First-principles data

orthorhombic HfSi (space group Pnma, #62), vacancy-O pair (Va(Hf)–O(i)) / DFT-PBEsol (remark: not checked against measurements) / relative formation energy of O (most stable site = 0) under extreme Hf-rich conditions, at which a native defect forms at no energy cost 6.34 eV / relative formation energy of O (most stable site = 0) under extreme Si-rich conditions, at which a native defect forms at no energy cost 0.00 eV / formation energy relative to the most stable O site, at the midpoint of the chemical potential range 2.56 eV